First-principles data

compound, symmetry, system, method, remark, result
rhombohedral BiSbSeTe2, "R-3m, No. 166", "two-dimensional (2D) nanosheet, 1-layer-thick film", r²SCAN+D3(BJ), doubtful, ionization potential (IP) 5.29 eV
orthorhombic ZrNb2Mo2 (001) surface, "Cmcm, No. 63", 9.3 Å thick layer, r2SCAN, -, computed band-gap energy 0.00 eV